Crystal & Symmetry & System & Functional & Remark & Result \\
\hline
ferroelectric LiNbO3 & R3c & - & DFT-PBE & - & hole mass (harmonic mean over directions) 1.964 m_e \\
ordered Ge$_{0.75}$Si$_{0.25}$ & P-6m2 & +1% uniaxial strain along [0001] & GW (G0W0 from PBE) & doubtful: the step to a band edge, which was taken from another method's bands, may not hold here & calculated smallest direct gap 0.910 eV \\
K$_2$TeOF$_4$ & Cmcm & at 1.5 GPa & DFT-r2SCAN & - & longest distance from Te to its first shell of neighbours 1.792 Å; change in volume -5.220 % \\
ZnBiSbTe$_4$ & - & two-dimensional structure & DFT-PBE & - & ionization energy 4.7 eV \\